Simulation summary

FeCo3 (P-6m2), (11-20) surface, 4.9 Å film / PBEsol (remark: doubtful: the cells may differ in a second way, such as a distortion that only some of them made, so their differences needn't come from the stated change) / nearest-neighbor distance averaged over all atoms: 2.358 Å / geometric slab thickness excluding atomic radii: 3.746 Å / minimum interatomic distance: 2.340 Å